W on Hf's site next to interstitial O in monoclinic HfO2 [P21/c] (charge +1, spin 1/2, about C1 symmetry, nucleus: W with 7 O at 1.87 to 2.29 Å, part of the defect, 3.72 Å from the atom with the most spin) was studied in PBEsol on HSE06 geometries (remark: transition-metal guests' couplings missed their lab check; this charge is never the stable one; the isotropic part lacks core polarization), where its axial ¹⁸³W hyperfine coupling b (A∥ = a + 2b) equals -0.16 MHz.
A W-for-Hf substitution next to a F-for-O substitution in ZrHfO₄ [#7] (polar orthorhombic phase, Hf and Zr in alternate (001) planes, charge +1, spin 1, on the O site with 2 Hf and 1 Zr at a mean 2.11 Å, about C1 symmetry, nucleus: W with 6 O at 2.02 to 2.22 Å and 1 F at 2.14 Å, part of the defect and with the most spin) was studied in PBEsol on HSE06 geometries (remark: transition-metal guests' couplings missed their lab check; the orbital term is left out, and may be large; the isotropic part lacks core polarization), where its axial ¹⁸³W hyperfine coupling b (A∥ = a + 2b) equals 9.36 MHz.